formula & system & theory & remark & initial-state indium 1s core-electron binding energy minus its mean value in the film without defects [eV] & In 1s BE shift (initial state only, same atom, defective minus pristine) [eV] \\
\hline
a-InGaO (In:Ga = 1:1) & In atom (bonded to 5 O; 3.44 Å from the defect) at interstitial H (charge -1; as a hydroxyl; nearest metals Ga at 2.4 Å, In at 2.7 Å, In at 2.8 Å, Ga at 3.0 Å and Ga at 3.1 Å) & r²SCAN & not checked against measurements; a learned potential made the glass; it may ionize in a larger cell; metals trap two of the electrons, and in HSE06 such forms are almost never as stable as charge +1; without the cell's charged background, about 0.2 eV higher per unit of positive charge; with the core hole its sign may differ & -0.09 & 0.11 \\
a-InZnO (In:Zn = 2:1) & In atom (bonded to 5 O; 3.92 Å from the defect) at an O vacancy (charge +2; the missing O was bonded to 3 In; nearest metals In at 2.0 Å, In at 2.0 Å, In at 2.2 Å, In at 3.4 Å and In at 3.4 Å) & r²SCAN & not checked against measurements; a learned potential made the glass; without the cell's charged background, about 0.2 eV higher per unit of positive charge; with the core hole its sign may differ & 0.16 & -0.11 \\
non-crystalline In–Ga–Zn oxide with [In]:[Ga]:[Zn] = 10:1:1 & In atom (bonded to 5 O; to 6 O without the defect; 2.96 Å from the defect) at interstitial H (charge -1; as a hydroxyl; nearest metals In at 2.3 Å, Zn at 2.4 Å, In at 2.5 Å, In at 2.7 Å and In at 2.9 Å) & r²SCAN & not checked against measurements; a learned potential made the glass; it may ionize in a larger cell; metals trap two of the electrons, and in HSE06 such forms are almost never as stable as charge +1; includes a lasting rearrangement of the glass; without the cell's charged background, about 0.2 eV higher per unit of positive charge; with the core hole its sign may differ & 0.02 & 0.46 \\
amorphous In-Ga-Zn oxide (In:Ga:Zn = 1:4:1) & In atom (bonded to 5 O and 1 H; to 5 O without the defect; 1.90 Å from the defect) at an O vacancy holding one H (charge -1; as H on metal; the missing O was bonded to 1 In, 1 Ga and 1 Zn; nearest metals Ga at 1.5 Å, In at 1.8 Å, Zn at 2.3 Å, In at 3.4 Å and Ga at 3.6 Å) & r²SCAN & not checked against measurements; a learned potential made the glass; metals trap two of the electrons, and in HSE06 such forms are almost never as stable as charge +1; without the cell's charged background, about 0.2 eV higher per unit of positive charge; with the core hole its sign may differ & 0.07 & -0.10 \\
amorphous In-Ga oxide (In:Ga = 2:1) & In atom (bonded to 6 O; to 5 O without the defect; 3.84 Å from the defect) at an O vacancy holding one H (charge -1; as H on metal; the missing O was bonded to 1 In and 2 Ga; nearest metals Ga at 1.8 Å, Ga at 2.0 Å, In at 2.4 Å, Ga at 2.8 Å and In at 3.1 Å) & r²SCAN & not checked against measurements; a learned potential made the glass; it may ionize in a larger cell; metals trap two of the electrons, and in HSE06 such forms are almost never as stable as charge +1; without the cell's charged background, about 0.2 eV higher per unit of positive charge; with the core hole its sign may differ & 0.21 & -0.02 \\
amorphous In-Zn oxide (In:Zn = 5:1) & In atom (bonded to 5 O; 3.31 Å from the defect) at interstitial H (charge +1; as a hydroxyl; nearest metals In at 2.6 Å, In at 2.8 Å, In at 2.9 Å, In at 2.9 Å and In at 3.1 Å) & r²SCAN & not checked against measurements; a learned potential made the glass; without the cell's charged background, about 0.2 eV higher per unit of positive charge; with the core hole its sign may differ & 0.04 & 0.06 \\
a-InGaO (In:Ga = 3:1) & In atom (bonded to 6 O; to 7 O without the defect; 2.74 Å from the defect) at an O vacancy holding one H (charge +1; as H on metal; the missing O was bonded to 4 In; nearest metals In at 2.2 Å, In at 2.4 Å, In at 2.6 Å, In at 2.7 Å and Ga at 2.9 Å) & r²SCAN & not checked against measurements; a learned potential made the glass; without the cell's charged background, about 0.2 eV higher per unit of positive charge; with the core hole its sign may differ & -0.01 & -0.14 \\
non-crystalline In–Ga–Zn oxide with [In]:[Ga]:[Zn] = 4:1:1 & In atom (with a share of the trapped electrons; neighbours O at 2.10, 2.19, 2.21, 2.34 and 2.50 Å; nearest metal In at 2.74 Å; 2.72 Å from the defect) at interstitial H (charge -1; as a hydroxyl; nearest metals In at 2.6 Å, In at 2.7 Å, In at 2.7 Å, In at 3.0 Å and In at 3.1 Å) & r²SCAN & not checked against measurements; a learned potential made the glass; it may ionize in a larger cell; metals trap two of the electrons, and in HSE06 such forms are almost never as stable as charge +1; without the cell's charged background, about 0.2 eV higher per unit of positive charge; with the core hole its sign may differ & 0.18 & -0.01 \\